W2B (I4/mcm), As substituting for W, 1 in 16 / DFT-PBEsol / electronic DOS in a window of about ±0.4 eV centered on the Fermi energy 0.500 states/eV per atom
VMoF$_{6}$ (R$\bar{3}$), (10$\bar{1}$0)-oriented surface, 4.5-Å-thick slab / DFT-PBEsol / largest on-site spin moment 1.952 μB